Simulation summary

[SevenNet-0 (machine-learned potential)] Ti3Fe8Al [P3m1], neutral Ti vacancy (next to 12 Fe and 4 Ti), 36-atom cell, from the pure elements: formation energy E_f = 2.96 eV
[r²SCAN] Zr2Ti3Ge4 [P21/c]: shortest interatomic contact = 2.538 angstrom
[r²SCAN] RhIr3 [P4/mmm, no. 123], Cu at the Ir position (next to 12 Ir), 1 out of 24: energy of substitution = 0.44 eV
[HSE] CZTSe [I-42m, no. 121]: theoretical largest gap near EF = 0.617 eV, theoretical ε(lowest unoccupied) − ε(highest occupied) = 0.617 eV; vs observed: Cu2ZnSnSe4 (kesterite): band gap = 1.0 eV (direct)
[r²SCAN] Al3Fe2Mn [P4/mmm, no. 123] (remark: doubtful: it relaxed to a cell whose proportions differ from the given one's by over 8%): net magnetization = 1.25 Bohr magnetons per atom
[DFT-LDA] Ru5Hf4Y (110) surface [P4/mmm, no. 123], 9.1 Å slab (remark: doubtful: it includes the strain energy of another functional's geometry): surface energy σ = 2.66 J m-2
[mTASK] YHBrI [P63mc, no. 186], two-dimensional (2D) nanosheet, 2 layers thick (remark: doubtful): E_vac − E_VBM = 6.32 eV
[HSE] CuNb2CS2 [P3m1, no. 156], Sn at the Nb position (3-fold site), 1 out of 8: energy of substitution = 5.15 eV